TaPt (Cmcm), +3% biaxial strain in the (010) plane, other dimensions held; HSE06 (remark: without LO-TO splitting); ω_max(Γ): 160 cm^-1
In4BSb5 (Imm2); HSE12s; average volume per atom: 30.9 Å³ per atom
orthorhombic ScGaO3 (Pcca); r2SCAN+D3(BJ)-ATM; electron effective mass m*: 0.48 m_0
orthorhombic SrYPt2 (Amm2); PBEsol; bulk modulus B_0: 74 GPa